DFT results

[r²SCAN] LaCu2Sn2 (P4/nmm): ΔEf = -0.5 eV atom⁻¹
[RPBE] tetragonal Nd2Cu2Cd(201) surface (P4/mbm, #127): DFT (RPBE) adsorption energy for H* = -0.51 eV, RPBE-calculated adsorption energy E_ads for CH3 = 0.47 eV, RPBE adsorption energy of H relative to that of CH3 = -0.98 eV
[r²SCAN] Pd6Ge2P (Pnma): cell volume per atom = 15 Å³ per atom
[HSE06] trigonal K2BaO2 (P-3m1, #164): computed Eg^dir = 4.17 eV